Computed values

Task: estimate the r²SCAN molecular dynamics result for the recoil ejection of O from the surface of bare hexagonal La2O3(0001) (kick along the outward normal to the O atom, which has 3 O-La bonds to the surface and is outermost, 1.20 nm² cell at 0 K) (remark: not checked against measurements; from the kinematics of one elastic head-on hit from behind, so not a sputtering threshold).
Answer: lowest helium-ion bombardment energy capable of producing the threshold recoil 15.8 eV, lowest neon-ion bombardment energy capable of producing the threshold recoil 10.3 eV, lowest argon-ion bombardment energy capable of producing the threshold recoil 12.4 eV, lowest krypton-ion bombardment energy capable of producing the threshold recoil 18.8 eV, lowest xenon-ion bombardment energy capable of producing the threshold recoil 26.1 eV and electron beam energy at the knock-on threshold 69.1 keV